DFT-r2SCAN run on SrRuFeO6 (P-31c), -4.5% biaxial strain in the (0001) plane (remark: doubtful: two programs disagree under PBEsol) finished: largest on-site spin moment = 2.420 Bohr magnetons, total energy per atom referenced to zero strain = 44.01 meV/atom
PBEsol+SOC run on Sc2CoIn (P4/mmm) finished: density of electronic states g(E) within roughly 0.2 eV on either side of the Fermi level = 0.516 states/eV per atom, largest on-site spin moment = 0.781 Bohr magnetons, max. abs. orbital moment on a single atom = 0.038 Bohr magnetons
HSE12s run on Si3O4 (P21/c) finished: theoretical Eg^dir = 1.367 eV
PBEsol+DMFT run on IrNiAg3Pt2 (Cm), using the IrNiCu2Ag3 cell parameters finished: maximum PM-phase persistent d-shell moment = 0.509 Bohr magnetons, maximum short-time (τ = 0) d-shell moment = 1.035 Bohr magnetons, mass enhancement m*/m = 1.481
DFT-r2SCAN run on Ni3InSnS2 (R-3m), ε_biax = +0.75% in the (0001) plane finished: atomic volume = 16 A^3/atom
TASK run on C38H22 (P21/c), at 2 GPa finished: mh* (harmonic average over directions) = 2.518 mₑ
BEEF-vdW run on Ta3TiRh4Cu16 (P-43m), external pressure of 6 GPa finished: density of electronic states g(E) within roughly 0.4 eV on either side of the Fermi level = 0.457 states/eV per atom
DFT-r2SCAN run on Rb2FeSe2 (Ibam) finished: theoretical E_gap = 1.2 eV